## amorphous gallium-zinc oxide (1:1 Ga:Zn), O atom (bonded to 1 Ga and 2 Zn; 3.42 Å from the defect) at an O vacancy holding one H (charge -1; as H on metal; the missing O was bonded to 2 Ga and 2 Zn; nearest metals Ga at 1.5 Å, Ga at 1.6 Å, Zn at 1.9 Å, Zn at 2.4 Å and Zn at 2.9 Å)
LAK on r2SCAN geometries results
remark: such values missed their lab check; a learned potential made the glass; metals trap two of the electrons, and in HSE06 such forms are almost never as stable as charge +1
¹⁷O QCC (C_Q): -3.50 MHz

## zinc-blende GeSi, S_Ge
DFT-HSE06 results
remark: a further charge may be stable
highest thermodynamically stable charge state: 2 e
q_min (lowest stable charge state): 0.00 e

## amorphous In-Ga-Zn oxide (In:Ga:Zn = 5:1:3), Ga atom (bonded to 5 O at 1.84 to 2.06 Å), defect-free, quenched sample 4
HSE06 on r2SCAN geometries results
remark: such values missed their lab check; a learned potential made the glass
C_Q(⁷¹Ga): -15.0 MHz

## reaction AlCpI* → AlI* + (Cp)* on Al/Ir-terminated IrAl(110)
optB88-vdW//rev-vdW-DF2 results
remark: the same calculation in rev-vdW-DF2 missed its lab check; DFT didn't follow the whole path
forward activation barrier from the adsorbed reactant: 0.81 eV

## gaseous Si(CH2tBu)F3, name: trifluoro(neopentyl)silane
PBE0-D3(BJ)//ωB97X-D3(BJ) results
remark: not checked against measurements
vertical ionization energy: 10.95 eV
IP_ad (cation is a complex of weakly interacting fragments): 9.73 eV

## Y,Gd-codoped m-ZrO2 (P21/c), 6.25% Y and 6.25% Gd per cation site, compensating V_O on 3.12% of O sites, zero pressure, one Zr28Y2Gd2O62 SQS
r2SCAN+rVV10 results
mean Born charge of yttrium: 3.91 e
mean Born charge of zirconium: 5.23 e
mean Born charge of gadolinium: 4.04 e
mean Born charge of oxygen: -2.62 e

## aluminum-containing Σ = 3 (111)[1-10] symmetrical tilt (coherent twin) boundary in face-centred cubic Ir, substituted for Ir, areal solute concentration 5.21 atoms/nm²
PBEsol+SOC + Landauer transport results
remark: the same calculation in r2SCAN missed its lab check on pure metals' clean boundaries; may not be converged
change in specific resistance relative to the clean grain boundary: 0.587 fΩ m²
specific resistance: 0.724 fΩ m²
mean electron reflectance: 56.8 %
areal Landauer conductance: 0.7845 ×10¹⁵ S/m²

## one Na atom inserted into an a-C:H network containing 36% hydrogen, for q = +1, averaged over cells with only the lowest-energy site of each counted
DFT-r2SCAN results
remark: the glass is a bond-switching model
QTAIM charge of Na: 0.88 e
total magnetisation: 0 Bohr magnetons

## 4H-silicon carbide (P6_3mc, #186), V_C-V_Si pair, 4H polytype, charge 0, spin 1, on the hexagonal site of Si and the quasi-cubic site of C, about Cs symmetry, nucleus: Si with 4 C at 1.83 to 1.90 Å, 1.83 Å from the atom with the most spin
DFT-HSE06 results
remark: the ground state is unsure; the isotropic part lacks core polarization
²⁹Si a_iso: 11.3 MHz
²⁹Si anisotropic hyperfine parameter b (with A∥ = a + 2b): -0.52 MHz

## CaPtIn intermetallic (Pnma, #62), r2SCAN cell and atomic positions, with c > a > b
r2SCAN+SOC results
resistivity–mean free path product for transport along a, constant-λ approximation: 22.1 ×10⁻¹⁶ Ω m²
resistivity–mean free path product for transport along b, constant-λ approximation: 12.0 ×10⁻¹⁶ Ω m²
resistivity–mean free path product for transport along c, constant-λ approximation: 29.9 ×10⁻¹⁶ Ω m²
resistivity-mean free path product ρλ in the constant-λ approximation (from the orientationally averaged conductivity): 18.5 ×10⁻¹⁶ Ω m²

## tetragonal (P42/nmc) ZrO2 with Ge on 12.5% of the cation sites, stress-free, one quasi-random Zr28Ge4O64 cell
DFT-HSE06 results
remark: not checked against measurements; the tetragonal cell is distorted, and is tetragonal only on average
computed band-gap energy (counting any defect levels): 5.48 eV

## gaseous GeHF2, name: difluorogermyl radical
binary-encounter-Bethe (BEB) theory on Hartree-Fock orbitals with an ωB97M-V threshold results
remark: not checked against measurements
total EI cross section (100 eV): 4.96 Å²
total EI cross section (200 eV): 4.33 Å²
total EI cross section (500 eV): 2.75 Å²
total EI cross section (1000 eV): 1.73 Å²

## reaction star-C4* → CCC* + C* on Si-terminated PtSi(011) (axes b < a < c), star-C4: three bare carbon atoms around a fourth
rev-vdW-DF2 results
remark: not checked against measurements; the surface itself rearranges
reaction energy E_rxn, non-interacting separate adsorbates: -0.64 eV

## tetragonal (P42/nmc) ZrO2 with Y on 3.12% of the cation sites, Ga on 3.12% of the cation sites and compensating vacancies on 1.56% of the O sites, stress-free, one quasi-random Zr30YGaO63 cell
r2SCAN+rVV10 results
effective coordination number of O: 3.3
mean bond distance of O to its bonded neighbours: 2.146 Å

## monoclinic HfO2 (P21/c), Au on Hf's site, net spin 1 μB at charge -4 and 0 μB at charge -5
DD-r2SCAN + one-dimensional multiphonon theory with HSE06 coupling results
remark: it has rearranged away from the named sites; one charge is never the lowest (negative U); an unsure charge correction; other routes probably dominate; the repulsion is overstated; such values missed their lab check badly, and real capture can be far faster
direct multiphonon-emission cross section for conduction-band electron capture at 300 K, q = -4: 6.6e-23 cm²

## gaseous dmap, name: 1-dimethylamino-2-propoxyl radical
r2SCAN-D4//ωB97X-D3(BJ) results
remark: not checked against measurements
vertical ionization energy: 7.87 eV
adiabatic IP (cation undergoes rearrangement): 5.15 eV
E(neutral) − E(anion) with both at the neutral equilibrium geometry: 1.29 eV
first VDE of the corresponding monoanion: 1.93 eV

## non-crystalline Si2N2O, reaction Si-O + H2O → Si-OH + H-O of one molecule with one Si-O bond, for one representative 1.64 Å Si–O bond, attacked Si coordinated by 1 O and 3 N, leaving O by 2 Si, Si–O–Si angle 114°
r2SCAN on r2SCAN+rVV10 geometries results
remark: barely checked against measurements; a learned potential made the glass; other bonds change too; probably about 0.2 eV too low, to judge by coupled cluster on molecules; includes the molecule's move from another atom, where it may react more easily; the attacked bond doesn't fully break
activation energy relative to the molecule's lowest-energy state next to the bond: 2.13 eV

## transition state of the gas-phase silylation Rh(C2H4)2(acac) + SiH4 → Rh(C2H4)2(SiH3) + Hacac, singlet path, step 1 of 2; Hacac: acetylacetone (enol), acac: acetylacetonate
ωB97X-D3(BJ) results
d(H–O) for the bond formed by the reaction: 2.58 Å
Mayer bond order of the new H–O bond made by the reaction: 0.00

## N vacancy near the interface of Si3N4 on the polar faces of GaN, depth 4.0 Å in a-Si3N4 from interface 2 with the N face (000-1) of GaN, site with 3 Si neighbours
HISS results
remark: one site in one model; shallow levels aren't counted; the defect moves or rebonds away from this site
stable charge state q at EF = EV (GaN): 3 e
thermodynamically stable charge state at EF = E_CBM in GaN: -1 e

## the aqueous equilibrium [Al(H2O)6]³⁺ + SO3²⁻ ⇌ [Al(HSO3)(OH)(H2O)4]⁺ + H2O, ligand, in any protonation state: sulfite
r2SCAN-D4/SMD//B3LYP-D4 with no outer waters results
remark: the same calculation in ωB97M-V/SMD missed its lab check; the method's mean absolute error on like measurements is 8.8 log units
binding constant expressed as log10 K at 25 °C: 26.7

## bare (0001) surface of α-Al2O3, surface O atom (bonded to 2 Al, and to Si of the adsorbate; 0.2 Å above the adsorbate-free surface's top heavy atom; one of 3 alike) beside reacted SiH2I2 (split into SiH (on O), H (on Al) and 2 × I (on Al)), at a coverage of 0.73/nm²
r2SCAN ΔSCF on r2SCAN+rVV10 geometries results
remark: its lab check passed, but had no case like this; other products may be lower
binding energy Eb of the oxygen 1s level with respect to the vacuum level of the surface without adsorbates (calibrated to one measured line): 536.55 eV
O 1s chemical shift referenced to the substrate's own O 1s line: 1.21 eV
initial-state part of BE(O 1s) − BE(substrate O 1s): 0.91 eV
final-state term of ΔEB(O 1s) relative to the substrate peak: 0.30 eV

## amorphous SiO2 with 4.1 OH per nm², reaction O-H* + SiH3Cl → O-SiH3* + HCl, 1.45 nm² cell
HSE06-D3(BJ)//r2SCAN+rVV10 results
remark: not checked against measurements; one patch of a glass that a learned potential made; the reference surface relaxed to a lower form; the slab has a lower form
ΔE, separated reactants → adsorbed products: -0.51 eV
reaction energy from the separated reactants to the separated products: -0.10 eV
product desorption energy: 0.42 eV

## diamond-cubic germanium (Fd-3m, #227), Li_i, [defect] = 1×10²⁰ cm⁻³, q = +1, ignoring scattering from mobile carriers
PBEsol (partly with r2SCAN force constants) + T-matrix and Boltzmann transport results
remark: the same calculation in r2SCAN missed its lab check on dopants that give free carriers; the host's gap nearly or wholly closes in this functional
LTC at 300 K with a 20 nm boundary MFP: 6.51 W m-1 K-1
LTC at 300 K with a 100 nm boundary MFP: 13.8 W m-1 K-1
LTC at 300 K with a 1000 nm boundary MFP: 26.2 W m-1 K-1

## NF3 adsorption complex on clean Pt(111), molecular adsorbate, areal density 0.94 nm⁻²
rev-vdW-DF2 results
remark: the same calculation in r2SCAN+rVV10 missed its lab check; at best metastable, as a reacted form is lower in r2SCAN+rVV10
adsorption energy E_ads (negative = exothermic): -0.19 eV

## gaseous ZnPh2, name: diphenylzinc
PBE0-D3(BJ)//ωB97X-D3(BJ) results
remark: not checked against measurements; the ion is at best metastable
adiabatic electron affinity: 0.01 eV
first VDE of the corresponding monoanion: 0.97 eV

## Ru (P63/mmc), interstitial Br, most stable site, Br next to 4 Ru, Br taken from Br2 gas
PBEsol on rescaled r2SCAN geometries results
remark: not checked against measurements; the small cell strains the interstitial, raising its energy
dissolution energy neglecting zero-point vibrations: 9.37 eV
ΔE_sol (with r2SCAN ZPE correction): 9.43 eV

## O interstitial in 2:1:1 (In:Ga:Zn) amorphous In-Ga-Zn oxide, in the -1 charge state, where oxygen bonds to zinc atoms at 1.90, 1.94 and 1.98 Å
DFT-r2SCAN results
remark: a learned potential made the glass
QTAIM charge of that O atom: -1.07 e

## amorphous In-Ga-Zn oxide (In:Ga:Zn = 5:1:6), O atom (bonded to 3 In and 2 Zn; 2.49 Å from the defect) at interstitial H (charge +1; as a hydroxyl; nearest metals Zn at 2.2 Å, Zn at 2.5 Å, In at 2.6 Å, In at 2.7 Å and Ga at 2.9 Å)
DFT-r2SCAN results
remark: not checked against measurements; a learned potential made the glass; without the cell's charged background, about 0.2 eV higher per unit of positive charge; with the core hole its sign may differ
initial-state ΔBE(O 1s) vs. the O mean in the defect-free film: 0.04 eV
initial-state oxygen 1s core-electron binding energy minus that of the same atom without the defect: 0.10 eV

## the reaction Ti(N(CH3)2)* + H* → Ti* + HN(CH3)2* on Si-terminated C54-TiSi2(111)
r2SCAN+rVV10//rev-vdW-DF2 results
remark: this method puts whole depositions too far uphill
reaction energy E_rxn, non-interacting separate adsorbates: 0.62 eV

## gas-phase dissociation Mg(NH2)(OtBu)⁻ → Mg(OtBu)⁻ + NH2
ωB97M-V//ωB97X-D3(BJ) results
remark: not checked against measurements
dissociation energy (T = 0 K): 2.49 eV

## the reaction AlClI2* → AlI2* + Cl* on Al-terminated Al3Ti(110)
optB88-vdW//rev-vdW-DF2 results
remark: this method puts whole depositions too far uphill
reaction energy E_rxn, non-interacting separate adsorbates: 0.12 eV

## CH3CH(CH2)NCHCNC(CH2)CH3 on Ni-terminated δ-Ni2Si(100), axes b < a < c
rev-vdW-DF2 results
remark: this method missed its lab check
formation energy referenced to gas-phase CH4, NH3 and H2: 7.81 eV